DFT results

According to B2GP-PLYP-D3(BJ)//ωB97X-D3(BJ), the dissociation of SCl3 into SCl2 and Cl in the gas phase (remark: not checked against measurements) has a bond dissociation energy at 0 K of 0.70 eV.
According to PBE0-D3(BJ)//ωB97X-D3(BJ), the gas-phase dissociation RuCl2(NH2) → RuCl2 + NH2 (remark: not checked against measurements) has a bond dissociation energy at 0 K of 2.17 eV.
At the r²SCAN-D4//ωB97X-D3(BJ) level, the removal of CO from gaseous Co(SiH3)(CO) to leave Co(SiH3) (remark: not checked against measurements) shows a bond dissociation energy at 0 K of 1.72 eV.
According to CCSD(T)//ωB97X-D3(BJ), the removal of SH from gaseous V(SH)2 to leave V(SH) (remark: not checked against measurements) has a bond dissociation energy at 0 K of 3.56 eV.
According to B2GP-PLYP-D3(BJ)//ωB97X-D3(BJ), the removal of OH from gaseous Sb(OH)3 to leave Sb(OH)2 (remark: not checked against measurements) has a bond dissociation energy at 0 K of 3.82 eV.
At the CCSD(T)//ωB97X-D3(BJ) level, the removal of CO from gaseous RuCl2(CO)2 to leave RuCl2(CO) (remark: not checked against measurements) shows a bond dissociation energy at 0 K of 1.60 eV.
According to r²SCAN-D4//ωB97X-D3(BJ), the dissociation of MoOF into MoF and O in the gas phase (remark: not checked against measurements) has a bond dissociation energy at 0 K of 6.52 eV.
According to B2GP-PLYP-D3(BJ)//ωB97X-D3(BJ), the gas-phase dissociation Al(acac) → Al + acac (acac: acetylacetonato) (remark: not checked against measurements) has a bond dissociation energy at 0 K of 5.25 eV.
At the ωB97M-V//ωB97X-D3(BJ) level, the removal of CO from gaseous IrH(CO)3 to leave IrH(CO)2 (remark: not checked against measurements) shows a bond dissociation energy at 0 K of 1.95 eV.
According to ωB97M-V//ωB97X-D3(BJ), the dissociation of BClI2 into BClI and I in the gas phase (remark: not checked against measurements) has a bond dissociation energy at 0 K of 3.37 eV.
At the CCSD(T)//ωB97X-D3(BJ) level, the gas-phase dissociation GeCl(NH2) → Ge(NH2) + Cl (remark: not checked against measurements) shows a bond dissociation energy at 0 K of 4.14 eV.
At the B2GP-PLYP-D3(BJ)//ωB97X-D3(BJ) level, the gas-phase dissociation Pd(hfac)2 → Pd(hfac) + hfac (hfac: hexafluoroacetylacetonato) (remark: not checked against measurements) shows a bond dissociation energy at 0 K of 3.67 eV.